Formula  System  Theory  Remark  Result
(111)-oriented bixbyite In2O3 fluorinated to 3.4 bridging F per nm² and then covered with 4.5 adsorbed HF per nm²  surface area of 1.78 nm² per cell  r2SCAN+rVV10  a rebuilt layer, which a real surface needn't reach; from a provisional projection  mean ICOHP before surface modification of the In–F and In–O backbonds that stay unbroken (surface In that binds 1 of the added F atoms) -3.24 eV; ICOHP averaged over the intact back bonds from surface In carrying 1 added F to its F and O neighbors, after modification -3.43 eV
reconstructed fluorinated monoclinic HfO2(-111) surface bearing F, after replacement of 3.1 O atoms per nm² with 2 F each  surface area of 1.31 nm² per cell  r2SCAN+rVV10  a rebuilt layer, which a real surface needn't reach; from a provisional projection  mean ICOHP before surface modification of the Hf–F and Hf–O backbonds that stay unbroken (surface Hf that binds 1 of the added F atoms) -4.11 eV; ICOHP averaged over the intact back bonds from surface Hf carrying 1 added F to its F and O neighbors, after modification -4.20 eV
fluorinated (110) face of rutile-phase SnO2 carrying 4.7 terminal and 4.7 bridging fluorine atoms per square nanometer, after exchange of 0.8 oxygen atoms per square nanometer for 2 F apiece  surface area of 1.29 nm² per cell  r2SCAN+rVV10  a rebuilt layer, which a real surface needn't reach; from a provisional projection; sensitive to the slab's thickness  mean ICOHP of the intact back bonds to F, O before the modification (lifted surface Sn bonded to 1 F of the added atoms) -4.69 eV; mean ICOHP of the intact back bonds to F, O after the modification (lifted surface Sn bonded to 1 F of the added atoms) -4.84 eV